Calculations on the reaction SiH2* → SiH* + H* (decomposition of an adsorbed fragment; the group's H moves to a surface Si atom that is bonded to its site) bridging neighbouring atoms of two dimers in one row (Si and Si) on otherwise clean Si(001)-2×1 with its in-plane lattice constant strained by −3.0% (2.22 nm² surface cell) with transition-state theory on RPBE//r2SCAN+rVV10 (remark: r2SCAN+rVV10 missed its lab check on barriers; a spin crossing wasn't calculated; a state with two lone dangling bonds may have a lower, spin-polarized form) yield a base-10 logarithm of the barrier-crossing rate constant in s⁻¹ at 400 °C of 7.5, a base-10 logarithm of the barrier-crossing rate constant in s⁻¹ at 600 °C of 8.8, a base-10 logarithm of the barrier-crossing rate constant in s⁻¹ at 800 °C of 9.6 and a base-10 logarithm of the barrier-crossing rate constant in s⁻¹ at 1000 °C of 10.1.
Calculations on bis(acetylacetonato)dioxomolybdenum adsorbed on a full inhibitor layer of acetic acid (bound by AcOH → C2H3O* + O* + ½ H2; 3.9 per nm²) on Mo(110) (clean surface) (1.54 nm² supercell) with r2SCAN+rVV10 yield a shortest oxygen–molybdenum distance, from the molecule to the surface of 2.03 Å, a height of the precursor's Mo relative to the undisturbed layer's topmost non-H atom of -0.1 Å and an adsorbate net charge from Bader analysis of -1.53 e.